gas-phase dissociative electron attachment e⁻ + PH(NEt2)2 → P(NEt2)2 + H⁻
functional: B2GP-PLYP-D3(BJ)//ωB97X-D3(BJ)
remark: not checked against measurements
thermochemical onset at 0 K: 2.59 eV